First-principles data

Ce2MnO4 (Fd-3m) by HSE06 -> theoretical minimum direct energy gap 1.88 eV